Calculated properties

Q: What does PET-MAD-S 1.6 (machine-learned potential) give for Pb replacing Ta in Ta<sub>2</sub>Si in I4/mcm, tetragonal (1/16 substitution)?
A: The ΔE<sub>sub</sub> is 3.87 eV.

Q: What does HSE06 give for La substituting for Ca in Ca2CuO3 in Immm (1 in 10)?
A: The ΔE<sub>sub</sub> is -1.38 eV.

Task: estimate the MS0 result for Sn replacing Mg in MgLa<sub>4</sub>Zn in P4/mmm, tetragonal (1/4 substitution) (remark: doubtful: it includes the strain energy of another functional's geometry).
Answer: ΔE<sub>sub</sub> -1.32 eV

Task: estimate the r²SCAN result for N replacing C (4-fold site) in GeSi<sub>3</sub>C<sub>3</sub>Sn in Amm2, orthorhombic (1/12 substitution).
Answer: ΔE<sub>sub</sub> -1.38 eV

Q: What does vdW-DF2 give for Li replacing Ge in pyrite-type GeN<sub>2</sub> (1/8 substitution) (remark: doubtful: it includes the strain energy of another functional's geometry)?
A: The ΔE<sub>sub</sub> is -0.09 eV.

Q: What does HSE06 give for Au substituting for Mn in Heusler MnCo2Si in Fm-3m (1 in 8) (remark: doubtful: it includes the strain energy of another functional's geometry)?
A: The ΔE<sub>sub</sub> is 1.58 eV.

Q: What does r2SCAN+SOC give for Hf substituting for Ba in Ba2Nb5O9 in P4/mmm (1 in 4)?
A: The ΔE<sub>sub</sub> is 5.16 eV.

Q: What does rVV10 give for S replacing I (site 3 of 6) in MgI<sub>2</sub> in P3m1, trigonal (1/24 substitution)?
A: The ΔE<sub>sub</sub> is 1.62 eV.

Task: estimate the r2SCAN+D3(BJ) result for Si substituting for Pd in B2 PdCu in Pm-3m (1 in 16).
Answer: ΔE<sub>sub</sub> -0.65 eV

Task: estimate the PBEsol result for W replacing Ge in Gd<sub>2</sub>GeO<sub>5</sub> in P2<sub>1</sub>/c, monoclinic (1/4 substitution).
Answer: ΔE<sub>sub</sub> 1.41 eV

Q: What does SevenNet-0 (machine-learned potential) give for Ga replacing Zn (site 1 of 3) in CdHg<sub>2</sub>Zn<sub>3</sub>S<sub>6</sub> in P3m1, trigonal (1/12 substitution)?
A: The ΔE<sub>sub</sub> is 0.18 eV.

Q: What does PBEsol give for I replacing Cl in K<sub>3</sub>YCl<sub>6</sub> in R-3, rhombohedral (1/18 substitution)?
A: The ΔE<sub>sub</sub> is 0.94 eV.